Simulation summary

Compound, Theory, Remark, Shortest bond between an Al atom of the adsorbate and an Al atom of the surface [Å], Shortest Al–Zr bond length between adsorbate and surface [Å], Shortest C–Al bond length between adsorbate and surface [Å], Length of the longest Al-C bond within the adsorbed species [Å], Longest C-C bond length in the adsorbate [Å]
Al(CH3)2Cp adsorbed on Al-terminated D023-ZrAl3(110), rev-vdW-DF2, "some starts fell apart, so it may be short-lived", 2.60, 2.90, 2.24, 2.21, 1.45